Calculated properties

With HSE06 hybrid DFT, we obtain for an N atom (bonded to 1 Al at 1.90 Å and 3 Ga at 1.94 to 1.98 Å; 3.2 Å from the defect's centre; 1.0 Å into the Al0.25Ga0.75N from the interface at the Ga face (0001) of GaN) at an N vacancy (charge +1; 1.0 Å into the Al0.25Ga0.75N from the interface at the Ga face (0001) of GaN) in a stack of fully strained Al0.25Ga0.75N on (0001) GaN (remark: one small model of the interface; the alloy is an ordered stand-in) a ground-state intrinsic atomic orbital charge q_IAO of N of -0.90 e.
Calculations on an N atom (bonded to 2 Al at 1.90 to 1.91 Å and 2 Ga at 1.95 to 1.97 Å; 3.2 Å from the defect's centre; 4.1 Å into the Al0.25Ga0.75N from the interface at the Ga face (0001) of Al0.25Ga0.75N) at an N vacancy (charge +1; 4.0 Å into the Al0.25Ga0.75N from the interface at the Ga face (0001) of Al0.25Ga0.75N) in a stack of Al2O3/Al0.25Ga0.75N(0001) with HSE06 hybrid DFT (remark: one small model of the interface; the glass has partly ordered) yield a ground-state intrinsic atomic orbital charge q_IAO of N of -0.95 e.